Simulation summary

r2SCAN gives the neutral Zr self-interstitial (Zrᵢ) in Zr₆MnIn₂ intermetallic [No. 189] (27-atom cell) a largest host-atom relaxation distance of 0.567 Å.

r2SCAN predicts that the neutral F self-interstitial (Fᵢ) in ruthenium gallium fluoride RuGaF₆ [No. 148] (32-atom cell) has a largest host-atom relaxation distance of 0.775 Å.

r²SCAN+D3(BJ) gives a neutral Ga interstitial in Ga8Te4SeS3 [Pm] (32-atom cell) a largest host-atom relaxation distance of 0.270 Å.

r2SCAN predicts that the neutral Al self-interstitial (Alᵢ) in La₂AgAl₇ intermetallic [No. 115] (30-atom cell) has a largest host-atom relaxation distance of 1.819 Å.

r2SCAN gives the neutral Ca self-interstitial (Caᵢ) in Ca₃LaAu₄ intermetallic [No. 229] (32-atom cell) a largest host-atom relaxation distance of 1.310 Å.

r2SCAN predicts that a neutral O interstitial in TiNbPdZn [P4mm] (32-atom cell) has a largest host-atom relaxation distance of 0.359 Å.

r2SCAN gives the neutral Nb self-interstitial (Nbᵢ) in titanium tantalum niobium carbide Ti₂TaNbC₂ [No. 156] (48-atom cell) a largest host-atom relaxation distance of 0.230 Å.

r2SCAN gives a neutral O vacancy (VO) (2-fold site) in MnHfAs₂O₈ [No. 119] (36-atom cell) (remark: not the ground state) a largest host-atom relaxation distance of 0.285 Å.

r2SCAN gives the neutral Se self-interstitial (Seᵢ) in potassium yttrium copper selenide K₂Y₄Cu₄Se₉ [No. 12] (38-atom cell) a largest host-atom relaxation distance of 1.168 Å.

r2SCAN gives the neutral C interstitial (Cᵢ) in Zr₈NO₃ [No. 12] (36-atom cell) a largest host-atom relaxation distance of 0.152 Å.

r2SCAN gives a neutral N interstitial in Y2RhGa6 [P-3] (27-atom cell) a largest host-atom relaxation distance of 0.373 Å.

HSE06 gives a neutral O vacancy (VO) (4-fold site) in strontium scandium oxide Sr₂Sc₂O₅ [No. 12] (36-atom cell) a largest host-atom relaxation distance of 0.200 Å.